[r2SCAN+rVV10] OH-covered Cu2O(100) (5.6 bridging OH per nm²), a model for native Cu oxide, reaction O-[C3H9Si]* + Ru(EtCp)2 → O-Ru(EtCp)* + [C3H9Si]EtCp (Ru(EtCp)2 = bis(ethylcyclopentadienyl)ruthenium) at a full inhibitor layer of (dimethylamino)trimethylsilane (bound by SiMe3(NMe2) + H* → SiC3H9* + C2H7N; 2.8 per nm²), 1.43 nm² cell (remark: not checked against measurements; from a constrained structure, not a true saddle): transition-state energy (relative to the separated reactants) = 4.94 eV, activation barrier (from the adsorbed state) = 5.62 eV
[r2SCAN-D4//ωB97X-D3(BJ)] gas-phase dissociative ionization e⁻ + GaMe2(NiPr2) → GaMe2 + NiPr2⁺ (rearranged) + 2 e⁻ (remark: not checked against measurements): thermochemical threshold energy at 0 K = 8.35 eV
[B2GP-PLYP-D3(BJ)//ωB97X-D3(BJ)] gas-phase dipolar dissociation e⁻ + Fe(CO)(NO) → Fe(NO)⁻ + CO⁺ + e⁻ (remark: not checked against measurements): thermochemical threshold energy at 0 K = 13.90 eV
[r2SCAN+rVV10] pseudomorphic Ti overlayer on Pd(110) (remark: this method missed its lab check on wetting; the program warned about an electronic state; the slab's magnetism may be an artefact; a stack has a lower form in a 2×2 cell): energy per atom to add monolayer 3 from the unstrained bulk metal = -0.14 eV
[LDA] wurtzite Al0.75Sc0.25N with La on 16.7% of the cation sites, (0001) film at +2% biaxial strain, one quasi-random Al28Sc12La8N48 cell (remark: not checked against measurements): static permittivity perpendicular to c (at fixed strain) = 13.60, static permittivity along c (at fixed strain) = 18.15
[ωB97M-V//ωB97X-D3(BJ)] reaction ZnH(SH)(g) → ZnH(g) + SH(g) (remark: not checked against measurements): bond dissociation energy at 0 K = 3.68 eV
[r2SCAN with spin–orbit coupling + Boltzmann transport with a constant mean free path] tetragonal PdHf2Sb3 in P-4m2, No. 115, r2SCAN structure (remark: the same calculation in r2SCAN missed its lab check; so anisotropic that a polycrystal's value can lie far from the mean): ordinary weak-field Hall coefficient at 295 K (negative if electron-like) (field along a) = 7.09 ×10⁻¹⁰ m³/C, ordinary weak-field Hall coefficient at 295 K (negative if electron-like) (field along c) = 0.272 ×10⁻¹⁰ m³/C, ordinary weak-field Hall coefficient at 295 K (negative if electron-like) (averaged over directions) = 4.82 ×10⁻¹⁰ m³/C
[LAK on r2SCAN geometries] amorphous indium gallium zinc oxide with an atomic ratio of In:Ga:Zn = 2:1:2, O atom (bonded to 1 In and 3 Zn; 2.92 Å from the defect) at an O vacancy (charge 0; the missing O was bonded to 1 In, 1 Ga and 1 Zn; nearest metals Zn at 1.7 Å, In at 1.8 Å, Ga at 2.4 Å, Zn at 2.9 Å and In at 3.2 Å) (remark: such values missed their lab check; a learned potential made the glass): quadrupole coupling C_Q of ¹⁷O = -2.36 MHz
[RPBE//rev-vdW-DF2] dissociation of adsorbed SiI3CH2CHCH2 into adsorbed SiI2CH2CHCH2 and I on the Ni/Si-terminated NiSi(111) surface (remark: not checked against measurements): reaction energy (each species adsorbed separately) = -1.47 eV
[CCSD(T)//PBE0-D3(BJ)] gas-phase reaction TiEt4 + HF → TiEt3F + C2H6 (remark: not checked against measurements): reaction enthalpy at 298 K = -230.6 kJ/mol
[transition-state theory on PBEsol] single Ru adatom on Cu(100) with Mo in a quarter of its top layer (remark: not checked against measurements; the added element's arrangement is assumed): rate per path of hopping in the easiest direction (25 °C) = 5.1e-06 s⁻¹, rate per path of hopping in the easiest direction (100 °C) = 0.023 s⁻¹, rate per path of hopping in the easiest direction (250 °C) = 340 s⁻¹, rate per path of hopping in the easiest direction (400 °C) = 70000 s⁻¹
[r2SCAN-D4//ωB97X-D3(BJ)] gas-phase ion-pair formation e⁻ + SiH3Ph → SiH3⁻ + Ph⁺ + e⁻ (remark: not checked against measurements): thermochemical threshold energy at 0 K = 10.77 eV
[r2SCAN+rVV10] clean NiAl(110), surface Ni atom (bonded to 6 Al and 3 Ni, and to Mo of the adsorbate; 0.3 Å below the adsorbate-free surface's top heavy atom) beside intact adsorbed MoF6, coverage 1.08 per nm² (remark: partly dissociated, with a bond stretched by over 18%): shortest bond length Ni-Al = 2.27 Å, longest bond length Ni-Al = 2.61 Å, bond length Ni-Ni = 2.66 Å, bond length Ni-Mo (to the adsorbate) = 2.46 Å
[binary-encounter-Bethe (BEB) theory on Hartree-Fock orbitals with an ωB97M-V threshold] gaseous VO(OH), name: hydroxooxovanadium (remark: not checked against measurements; Hartree-Fock's electronic state may differ from DFT's): peak total electron-impact ionization cross section = 7.08 Å², electron energy at the peak of the ionization cross section = 92 eV
[transition-state theory on optB88-vdW//r2SCAN+rVV10] amorphous Al2O3 with 7.2 OH per nm², reaction O-H* + TiCl4 → O-TiCl3* + HCl, 1.11 nm² cell, gas at 10 Pa (remark: r2SCAN+rVV10 missed its lab check on sticking probabilities; one patch of a glass that a learned potential made; other bonds change too; the slab has a lower form; with estimated vibrations): Arrhenius activation energy of the reaction from the adsorbed state (250 °C) = 0.57 eV, log10 of the rate constant of the reaction from the adsorbed state in s⁻¹ (250 °C) = 6.6, log10 of the reverse rate constant in s⁻¹ (250 °C) = 8.3, log10 of the reaction probability per collision (250 °C) = 0.0
[r2SCAN + one-dimensional multiphonon theory with HSE06 coupling] monoclinic HfO2 in P21/c, Os on Hf's site, net spin 0 μB at charge -2 and 1 μB at charge -3 (remark: a lower electronic state was found; one charge is never the lowest (negative U); one vibration describes it poorly; the carrier changes its orbital on the way; the host also self-traps holes; from an extrapolated curve; other routes probably dominate; such values missed their lab check badly, and real capture can be far faster): direct multiphonon capture cross-section at 300 K (hole capture at charge -3) = 5.5e-24 cm²